Simulation summary

Al1 Au1 Hf2 (I4/mmm, tetragonal); DFT-PBEsol; B0 137 GPa
Al4 As2 N1 P1 (P-4m2, tetragonal); GFN1-xTB (tight binding); B0 69 GPa
CaVI4 (P2/m); r²SCAN+D3(BJ); B0 16 GPa
C2 Lu1 Ni1 (P4/nmm, tetragonal), in the ScNiC2 lattice; PET-OMat-S (machine-learned potential); B0 247 GPa